DFT results

With DFT (r2SCAN), we obtain for the (001) Rh5Al3Mn2Be2Se16 surface in P2, #3 an ionization energy of 5.66 eV. Calculations on GaSi2PO2N4 in P1, #1 (temperature: 300) with DFT (r2SCAN) yield a lattice thermal conductivity along c at 300 K by the Boltzmann equation in r2SCAN of 49.70 W/(m K). Calculations on Ga2NiY in Cmcm, #63 with DFT (LDA) yield a net moment of 0.00 μB/atom. Calculations on AlGa2As3 in I-4m2, #119 with hybrid DFT (HSE06) yield an energy of formation of -0.50 eV/atom. With DFT (r2SCAN), we obtain for HgMg2BiNa7TeO12 in C2, #5 a volume of 11.9 Å³/atom. With phonons alone in r2SCAN, at 300 K, we obtain for InNb2Sc2C3 in P63/mmc, #194 (spin-orbit: if heavy) a phonon-limited resistivity at 300 K in r2SCAN, with any correction for spin-orbit coupling of 23.86 μΩ cm and a mean free path of electrons at 300 K in r2SCAN, with any correction for spin-orbit coupling of 8.9 nm. With DFT (r2SCAN), we obtain for Cs2GeH3 in P3m1, #156 a least plasma energy over polarisations of 0.30 eV, a ratio of the second-greatest to the greatest of the three principal plasma energies of 1, a share of sunlight that a flat surface absorbs of 78 %, a transmittance of daylight through a film 200 nm thick of 36 %, a plasmonic quality −ε1/ε2 at 555 nm of 0.00 and a reflectance at 555 nm of 2 %. With DFT (r2SCAN), we obtain for YIrTeS2 in Pnma a bulk modulus of 88 GPa. With r2SCAN+U, we obtain for W4SiO12 in C2/c, #15 an energy above competing phases of 89 meV/atom. Calculations on NaCaBr5 in Pnma with r2SCAN, on the structure from HSEsol yield an electronic permittivity in r2SCAN of 3.67. With DFT (r2SCAN), we obtain for the (111) ZnNiY2 surface in Fm-3m, #225 (nonmagnetic calculation) a surface energy of 1.13 J/m2. Calculations on Ge3As2Te6 in Cm, #8 with DFT (r2SCAN) yield an electronic permittivity by r2SCAN of 56.96.